rhombohedral Sb2Te3 [R-3m], Pb on Sb's site
functional: HSE06 + a hydrogenic model with r²SCAN's band mass
remark: an unsure finite-size correction; spin-orbit coupling matters here, and is left out; this method missed its lab check
(0/-) level relative to the valence band maximum: 0.00 eV
(0/-) level's depth below the conduction band minimum: 0.47 eV

YCoGe2 [#63], (101) top surface, current along [10-1], single crystal with fully diffuse surfaces
functional: r²SCAN + a Boltzmann size-effect model
remark: not checked against measurements; its bulk resistivity comes from a calculation that missed its lab check
295 K resistivity of a square nanowire, 5 nm × 5 nm cross-section: 32.0 μΩ·cm
295 K resistivity of a square nanowire, 10 nm × 10 nm cross-section: 23.5 μΩ·cm
295 K resistivity of a square nanowire, 20 nm × 20 nm cross-section: 19.4 μΩ·cm

Si(100)-(2×1) with the dangling bond of each dimer atom saturated by H, band of the wag of H bonded to two B (mixed with the bend of BH bonded to B and Si; wag of BH2 bonded to B; the higher in wavenumber of 2 such; one mode per cell) at the reacting site after the step Si-H* + B2H6 → Si-B2H5* + H2, 1.2 nm² cell
functional: rev-vdW-DF2
remark: the product may have lower forms
band position (harmonic approximation): 934 1/cm

amorphous Ga-Zn oxide (Ga:Zn = 1:1), Ga atom (bonded to 4 O; 3.70 Å from the defect) at an O vacancy (charge +2; the missing O was bonded to 1 Ga and 3 Zn; nearest metals Ga at 2.2 Å, Zn at 2.7 Å, Zn at 2.8 Å, Zn at 2.8 Å and Zn at 3.1 Å)
functional: LAK on r²SCAN geometries
remark: such values missed their lab check; a learned potential made the glass; includes a lasting rearrangement of the glass
nuclear quadrupole coupling constant C_Q of ⁷¹Ga: -14.5 MHz

otherwise H-covered Ge(001)-2×1, reaction SnCl2(g) → SnCl2* (addition to dangling bonds; the Sn atom bridges the two sites) at the two atoms of one dimer (bare Ge and bare Ge), 2.56 nm² cell
functional: transition-state theory on RPBE//r²SCAN+rVV10
remark: r2SCAN+rVV10 missed its lab check on barriers; a barrierless path may exist; a lower path may exist
log₁₀ of the first-order rate constant for reaction from the adsorbed state, in s⁻¹, at 300 °C: 6.5
log₁₀ of the first-order rate constant for reaction from the adsorbed state, in s⁻¹, at 400 °C: 7.5
log₁₀ of the first-order rate constant for reaction from the adsorbed state, in s⁻¹, at 500 °C: 8.2

ferroelectric t-BaTiO3(001) (P4mm) between (001)-oriented aluminum plates with no voltage across them, 16 cation planes thick, ending in TiO2 below and BaO above, fcc Al strained to fit the film, started as one domain, polarized toward the top interface, polarity named as it started, planes counted from the interface that the polarization points away from
functional: r²SCAN+rVV10
remark: not checked against measurements; the film split into two opposed domains, so its polarization and field are only means; an electrode reconstructed
out-of-plane component of the cation–anion relative polar displacement for cation layer 1: 0.23 Å
out-of-plane component of the cation–anion relative polar displacement for cation layer 2: 0.14 Å
out-of-plane component of the cation–anion relative polar displacement for cation layer 3: 0.15 Å
out-of-plane component of the cation–anion relative polar displacement for cation layer 4: 0.11 Å
out-of-plane component of the cation–anion relative polar displacement for cation layer 5: 0.11 Å
out-of-plane component of the cation–anion relative polar displacement for cation layer 6: 0.07 Å

short-circuited Rh(111)/Hf0.5Zr0.5O2(111)/Rh(111) capacitor with the film in the ferroelectric Pca2_1 phase, 6 cation planes thick, ordered alloy, fcc Rh strained to fit the film, abrupt single-domain model, polarization counted from cubic fluorite, with 1 O removed for each outermost cation at its top interface, polarized toward the top interface
functional: r²SCAN+rVV10
remark: not checked against measurements
E⊥ in the film (normal to the film plane, negative if opposing P): -3.7 MV/cm

aqueous cleavage of the In-O bond of In(OH)2(H2O)-OZn(OH)(H2O)2 (a cluster model of an oxide of In, Ga, Zn or Sn, such as IGZO or ITO) by water, 3 further explicit waters, in pure water, hydrolysis
functional: r²SCAN-D4/SMD//B3LYP-D4
remark: this method missed its lab check; includes the metal's uptake of water; the metal may hold too few waters; forms with a further bridge, which can be much lower, were left out
ΔGTS relative to the free reactants for In–O bond scission at 25 °C: 4.1 kJ mol⁻¹
ΔG(separated reactants → product complex) at 25 °C: -15.4 kJ mol⁻¹

the reaction Ta(CH3)3Cl2* → Ta(CH2)(CH3)2Cl2* + H* on Al-terminated Al3Ta(110) precovered with 7.2 Cl per nm², 1.4 nm² cell
functional: harmonic transition-state theory on RPBE//rev-vdW-DF2
remark: the layer has a lower arrangement that the search missed; the surface itself rearranges; counts from the reactant's rearranged layer; may include a further rebuilding of the surface; a lower path may have been missed; may be too fast, as any rise to the separated fragments isn't counted
log10 of the reactive sticking probability at 300 °C, assuming no blocking by the layer: -24.9

the gas-phase ligand exchange TiH2F2 + SiH4 → TiH3F + SiH3F
functional: r²SCAN-D4//ωB97X-D3(BJ)
remark: not checked against measurements; the saddle lies below the separated products
activation enthalpy ΔH‡ at 298 K for the singlet pathway from isolated reactants: 84.2 kJ mol⁻¹

rutile GeO2 [P42/mnm], Ga on Ge's site next to Ga on Ge's site, in its lowest form at each charge
functional: DD-r²SCAN
remark: the supercell may bias an open shell's anisotropy; not checked against measurements
lowest principal value of the force dipole tensor at defect charge q = 0 (positive when it dilates the crystal): 1.4 eV
intermediate principal elastic dipole component, charge 0 (sign convention: positive = expansive): 16.7 eV
P1 in the 0 charge state (elastic dipole principal values ordered P1 ≥ P2 ≥ P3, positive for dilatation of the crystal): 22.8 eV

amorphous In-Ga-Zn oxide (In:Ga:Zn = 3:2:1), In atom (bonded to 6 O; 3.92 Å from the defect) at interstitial H (charge -1; as H on metal; nearest metals Zn at 1.8 Å, In at 1.8 Å, In at 2.7 Å, Zn at 3.3 Å and Zn at 3.3 Å)
functional: LAK on r²SCAN geometries
remark: such values missed their lab check, which had only other elements; a learned potential made the glass; usually not the lowest form at this charge
¹¹⁵In NQCC (C_Q): -316 MHz

the gas-phase protolysis RuCl4 + HN(CH3)2 → Ru(N(CH3)2)Cl3 + HCl
functional: transition-state theory with Eckart tunneling on r²SCAN-D4//ωB97X-D3(BJ)
remark: the same calculation in ωB97M-V missed its lab check on rates; a ground state's spin is unsure
log₁₀ of the second-order rate constant (cm³ molecule⁻¹ s⁻¹) in the infinite-pressure limit at 100 °C: -15.6
log₁₀ of the second-order rate constant (cm³ molecule⁻¹ s⁻¹) in the infinite-pressure limit at 200 °C: -15.2
log₁₀ of the second-order rate constant (cm³ molecule⁻¹ s⁻¹) in the infinite-pressure limit at 300 °C: -15.0
log₁₀ of the second-order rate constant (cm³ molecule⁻¹ s⁻¹) in the infinite-pressure limit at 400 °C: -14.7

SiC [#186], F_i at the 30° C-core Shockley partial in the basal plane, 4H polytype, Burgers vector 1/3⟨1-100⟩, line along ⟨11-20⟩, glide plane (0001), core structure: glide set, with its core atoms paired along the line, one defect per 12.3 Å of line
functional: DFT-r2SCAN
F nearest-neighbour distance at the dislocation core (q = -1): 1.88 Å
Löwdin atomic charge of F at the dislocation core (defect charge state -1): -0.50 e
distance of the lowest-energy site from the dislocation core centre, charge state -1: 0.1 Å
excess Voronoi volume, in the undecorated dislocation core, of the lowest-energy site for defect charge -1: 2.8 %

a-InGaZnO (In:Ga:Zn = 1:4:1), O atom (of a hydroxyl; neighbours Ga at 1.87 Å (which has 4 O), Ga at 2.15 Å (5 O), In at 2.34 Å (6 O); H at 0.995 Å; 1.0 Å from the defect) at interstitial H (charge +1; as a hydroxyl; nearest metals Ga at 2.2 Å, Zn at 2.4 Å, Ga at 2.7 Å, In at 2.8 Å and In at 2.9 Å)
functional: DFT-r2SCAN
remark: not checked against measurements; a learned potential made the glass; without the cell's charged background, about 0.2 eV higher per unit of positive charge; with the core hole its sign may differ
O 1s XPS binding energy shift (initial-state approximation) referenced to the mean of all O sites in the defect-free film: 1.19 eV
O 1s BE shift (initial state only, same atom, defective minus pristine): 1.47 eV

ligand redistribution MoOCl4(g) + GeH4(g) → MoH(O)Cl3(g) + GeH3Cl(g)
functional: transition-state theory with Eckart tunneling on ωB97M-V//ωB97X-D3(BJ)
remark: not checked against measurements
log₁₀ of the second-order rate constant (cm³ molecule⁻¹ s⁻¹) in the infinite-pressure limit at 100 °C: -25.7
log₁₀ of the second-order rate constant (cm³ molecule⁻¹ s⁻¹) in the infinite-pressure limit at 200 °C: -23.0
log₁₀ of the second-order rate constant (cm³ molecule⁻¹ s⁻¹) in the infinite-pressure limit at 300 °C: -21.2
log₁₀ of the second-order rate constant (cm³ molecule⁻¹ s⁻¹) in the infinite-pressure limit at 400 °C: -20.0